a brookite TiO2 supercell of 16 formula units with 2 Ti replaced by Nd and 1 O removed (stress-free, lowest-energy arrangement identified) was studied in HSE06 on r²SCAN+rVV10 geometries (remark: the same calculation in r2SCAN+rVV10 missed its lab check; the rutile cell is partly reconstructed; the rutile cell can't hold a distortion that may lower it; the brookite cell is partly reconstructed; these methods wrongly put other TiO2 phases below rutile; the brookite cell's phonons weren't tested), where its energy relative to the rutile phase equals -60.4 meV per formula unit.
anatase-type TiO2 containing 1 oxygen vacancy and 2 Ti-site Y for every 24 formula units (stress-free, lowest-energy arrangement identified) was studied in r²SCAN+rVV10 (remark: this method missed its lab check; the rutile cell can't hold a distortion that may lower it; these methods wrongly put other TiO2 phases below rutile), where its energy relative to the rutile phase equals -11.7 meV per formula unit.
anatase-type TiO2 containing 1 oxygen vacancy and 2 Ti-site La for every 8 formula units (stress-free, lowest-energy arrangement identified) was studied in LDA (remark: the same calculation in r2SCAN+rVV10 missed its lab check; the rutile cell is probably only metastable; the rutile cell is partly reconstructed; the anatase cell is probably only metastable; the anatase cell is partly reconstructed; these methods wrongly put other TiO2 phases below rutile), where its energy relative to the rutile phase equals -111.8 meV per formula unit.
Within LDA, α-PbO2-type TiO2 with 2 B substituted for Ti and 1 O vacancy per 12 formula units (stress-free, lowest-energy arrangement identified) (remark: the same calculation in r2SCAN+rVV10 missed its lab check; the rutile cell is partly reconstructed; the rutile cell can't hold a distortion that may lower it; these methods wrongly put other TiO2 phases below rutile; the α-PbO2-type cell's phonons weren't tested) is found to have an energy relative to the rutile phase of 14.7 meV per formula unit.
α-PbO2-type TiO2 with 1 Ba and 2 Ta both substituting for Ti per 16 formula units (stress-free, lowest-energy arrangement identified) was studied in r²SCAN+rVV10 (remark: this method missed its lab check; the rutile cell is partly reconstructed; the rutile cell can't hold a distortion that may lower it; the α-PbO2-type cell is partly reconstructed; these methods wrongly put other TiO2 phases below rutile; the α-PbO2-type cell's phonons weren't tested), where its energy relative to the rutile phase equals -93.6 meV per formula unit.
Within r²SCAN+rVV10, the α-PbO2 phase of TiO2 with 2 silicon in place of titanium per 8 formula units (one quasi-random structure, cell and atomic positions fully optimized) (remark: this method missed its lab check; these methods wrongly put other TiO2 phases below rutile; the α-PbO2-type cell's phonons weren't tested) is found to have an energy relative to the rutile phase of -25.6 meV per formula unit.
Within PBEsol, anatase TiO2 with 1 Dy for Ti and 1 interstitial H in 8 formula units (lowest arrangement found, stress-free) (remark: the same calculation in r2SCAN+rVV10 missed its lab check; these methods wrongly put other TiO2 phases below rutile) is found to have an energy relative to the rutile phase of -48.0 meV per formula unit.
anatase TiO2 with 1 La for Ti and 1 V for Ti in 8 formula units (lowest arrangement found, stress-free) was studied in LDA (remark: the same calculation in r2SCAN+rVV10 missed its lab check; the rutile cell is partly reconstructed; these methods wrongly put other TiO2 phases below rutile), where its energy relative to the rutile phase equals -73.5 meV per formula unit.
Within LDA, α-PbO2-type TiO2 with 1 Al and 1 P both substituting for Ti per 8 formula units (stress-free, lowest-energy arrangement identified) (remark: the same calculation in r2SCAN+rVV10 missed its lab check; these methods wrongly put other TiO2 phases below rutile; the α-PbO2-type cell's phonons weren't tested) is found to have an energy relative to the rutile phase of -73.1 meV per formula unit.
Within HSE06 on r²SCAN+rVV10 geometries, anatase-phase TiO2 with 2 In substituted for Ti and 2 Li inserted interstitially in a cell of 8 formula units (stress-free, lowest-energy arrangement identified) (remark: the same calculation in r2SCAN+rVV10 missed its lab check; these methods wrongly put other TiO2 phases below rutile) is found to have an energy relative to the rutile phase of 6.5 meV per formula unit.
Within LDA, anatase-type TiO2 containing 1 oxygen vacancy and 2 Ti-site Dy for every 12 formula units (stress-free, lowest-energy arrangement identified) (remark: the same calculation in r2SCAN+rVV10 missed its lab check; the rutile cell is partly reconstructed; the rutile cell can't hold a distortion that may lower it; the anatase cell is partly reconstructed; these methods wrongly put other TiO2 phases below rutile) is found to have an energy relative to the rutile phase of -71.8 meV per formula unit.
the anatase polymorph of TiO2 with 1 Al and 1 Ta incorporated substitutionally at Ti sites for every 8 formula units (stress-free, lowest-energy arrangement identified) was studied in HSE06 on r²SCAN+rVV10 geometries (remark: the same calculation in r2SCAN+rVV10 missed its lab check; these methods wrongly put other TiO2 phases below rutile), where its energy relative to the rutile phase equals -88.0 meV per formula unit.
brookite TiO2 with 4 La for Ti and 2 O vacancies in 8 formula units (stress-free, lowest-energy arrangement identified) was studied in PBEsol (remark: the same calculation in r2SCAN+rVV10 missed its lab check; the rutile cell is probably only metastable; the rutile cell is partly reconstructed; the brookite cell is probably only metastable; the brookite cell is partly reconstructed; these methods wrongly put other TiO2 phases below rutile; the brookite cell's phonons weren't tested), where its energy relative to the rutile phase equals -89.0 meV per formula unit.
anatase-phase TiO2 with 2 Y substituted for Ti and 2 Li inserted interstitially in a cell of 8 formula units (stress-free, lowest-energy arrangement identified) was studied in PBEsol (remark: the same calculation in r2SCAN+rVV10 missed its lab check; the anatase cell is partly reconstructed; these methods wrongly put other TiO2 phases below rutile), where its energy relative to the rutile phase equals -69.5 meV per formula unit.
anatase TiO2 with 1 La for Ti and 1 Ta for Ti in 8 formula units (lowest arrangement found, stress-free) was studied in PBEsol (remark: the same calculation in r2SCAN+rVV10 missed its lab check; the rutile cell is partly reconstructed; these methods wrongly put other TiO2 phases below rutile), where its energy relative to the rutile phase equals -88.1 meV per formula unit.
Within PBEsol, the 8-formula-unit anatase TiO2 cell containing 1 B_Ti and 1 F_O (stress-free, lowest-energy arrangement identified) (remark: the same calculation in r2SCAN+rVV10 missed its lab check; these methods wrongly put other TiO2 phases below rutile) is found to have an energy relative to the rutile phase of -5.7 meV per formula unit.
α-PbO2-type TiO2 with 1 Y and 1 Ta both substituting for Ti per 16 formula units (stress-free, lowest-energy arrangement identified) was studied in r²SCAN+rVV10 (remark: this method missed its lab check; the rutile cell can't hold a distortion that may lower it; these methods wrongly put other TiO2 phases below rutile; the α-PbO2-type cell's phonons weren't tested), where its energy relative to the rutile phase equals -51.8 meV per formula unit.
Within PBEsol, the α-PbO2 phase of TiO2 with 4 germanium in place of titanium per 8 formula units (one quasi-random structure, cell and atomic positions fully optimized) (remark: the same calculation in r2SCAN+rVV10 missed its lab check; these methods wrongly put other TiO2 phases below rutile; the α-PbO2-type cell's phonons weren't tested) is found to have an energy relative to the rutile phase of 10.3 meV per formula unit.
Within LDA, a cell of 8 TiO2 units in the α-PbO2 structure with 1 Ti exchanged for Y and 1 O for Cl (stress-free, lowest-energy arrangement identified) (remark: the same calculation in r2SCAN+rVV10 missed its lab check; the α-PbO2-type cell is partly reconstructed; functionals give different forms of the α-PbO2-type cell; these methods wrongly put other TiO2 phases below rutile; the α-PbO2-type cell's phonons weren't tested) is found to have an energy relative to the rutile phase of 0.2 meV per formula unit.
Within HSE06 on r²SCAN+rVV10 geometries, anatase TiO2 with 1 Pb for Ti and 2 Ta for Ti in 8 formula units (lowest arrangement found, stress-free) (remark: the same calculation in r2SCAN+rVV10 missed its lab check; these methods wrongly put other TiO2 phases below rutile) is found to have an energy relative to the rutile phase of -170.3 meV per formula unit.
Within PBEsol, anatase TiO2 with 1 Ba for Ti and 2 Ta for Ti in 8 formula units (lowest arrangement found, stress-free) (remark: the same calculation in r2SCAN+rVV10 missed its lab check; the rutile cell is probably only metastable; the rutile cell is partly reconstructed; these methods wrongly put other TiO2 phases below rutile) is found to have an energy relative to the rutile phase of -121.1 meV per formula unit.
a cell of 8 TiO2 units in the α-PbO2 structure with 1 Ti exchanged for Ta and 1 O for N (stress-free, lowest-energy arrangement identified) was studied in PBEsol (remark: the same calculation in r2SCAN+rVV10 missed its lab check; these methods wrongly put other TiO2 phases below rutile; the α-PbO2-type cell's phonons weren't tested), where its energy relative to the rutile phase equals -20.0 meV per formula unit.